Computed values

- tetragonal Pt3Ca5 [I4/mcm, no. 140]: DFT (r2SCAN) absorption of a small sphere in water (400 to 700 nm) 29 μm²/μm³, absorption of a small sphere in water (700 to 1350 nm) 5.4 μm²/μm³
- tetragonal ZnCo2Fe [P4/mmm, no. 123]: DFT (r2SCAN) absorption of a small sphere in water (400 to 700 nm) 10 μm²/μm³, absorption of a small sphere in water (700 to 1350 nm) 4.8 μm²/μm³
- YIr2PdB [P4/mmm]: DFT (r2SCAN) absorption of a small sphere in water (400 to 700 nm) 11 μm²/μm³, absorption of a small sphere in water (700 to 1350 nm) 4.2 μm²/μm³
- tetragonal Ga4ZnRh3Ca2 [P-4m2, no. 115]: DFT (r2SCAN) absorption of a small sphere in water (400 to 700 nm) 24 μm²/μm³, absorption of a small sphere in water (700 to 1350 nm) 4.0 μm²/μm³
- tetragonal Ru2YAs2 [I4/mmm, no. 139]: DFT (r2SCAN) absorption of a small sphere in water (400 to 700 nm) 15 μm²/μm³, absorption of a small sphere in water (700 to 1350 nm) 5.9 μm²/μm³
- orthorhombic Mo3Nb4Ti [Pmmm, no. 47]: DFT (r2SCAN) absorption of a small sphere in water (400 to 700 nm) 12 μm²/μm³, absorption of a small sphere in water (700 to 1350 nm) 3.8 μm²/μm³
- rhombohedral PtMg4Si2 [R-3m, no. 166]: DFT (r2SCAN) absorption of a small sphere in water (400 to 700 nm) 13 μm²/μm³, absorption of a small sphere in water (700 to 1350 nm) 12 μm²/μm³
- ScNb2Mn3 [P4/mmm]: DFT (r2SCAN) absorption of a small sphere in water (400 to 700 nm) 15 μm²/μm³, absorption of a small sphere in water (700 to 1350 nm) 6.0 μm²/μm³
- tetragonal CuMn2Zr3 [P4/mmm, no. 123]: DFT (r2SCAN) absorption of a small sphere in water (400 to 700 nm) 19 μm²/μm³, absorption of a small sphere in water (700 to 1350 nm) 5.9 μm²/μm³
- cubic Cu16Mg6Si7 [Fm-3m, no. 225]: DFT (r2SCAN) absorption of a small sphere in water (400 to 700 nm) 13 μm²/μm³, absorption of a small sphere in water (700 to 1350 nm) 5.6 μm²/μm³
- orthorhombic RuFeMn6 [Cmmm, no. 65]: DFT (r2SCAN) absorption of a small sphere in water (400 to 700 nm) 11 μm²/μm³, absorption of a small sphere in water (700 to 1350 nm) 3.9 μm²/μm³
- rhombohedral IrV3Hf2 [R-3m, no. 166]: DFT (r2SCAN) absorption of a small sphere in water (400 to 700 nm) 12 μm²/μm³, absorption of a small sphere in water (700 to 1350 nm) 2.8 μm²/μm³
- tetragonal UHg2Cl5 [I4/mmm, no. 139]: r²SCAN+rVV10 absorption of a small sphere in water (400 to 700 nm) 23 μm²/μm³, absorption of a small sphere in water (700 to 1350 nm) 1.6 μm²/μm³
- tetragonal SnCu4Sr2Sb3 [P-4m2, no. 115]: DFT (r2SCAN) absorption of a small sphere in water (400 to 700 nm) 13 μm²/μm³, absorption of a small sphere in water (700 to 1350 nm) 9.7 μm²/μm³
- Ba2CuN2 [I4/mmm]: DFT (r2SCAN) absorption of a small sphere in water (400 to 700 nm) 9.6 μm²/μm³, absorption of a small sphere in water (700 to 1350 nm) 14 μm²/μm³
- MoRu6Al5 [Cmmm]: DFT (r2SCAN) absorption of a small sphere in water (400 to 700 nm) 9.2 μm²/μm³, absorption of a small sphere in water (700 to 1350 nm) 7.2 μm²/μm³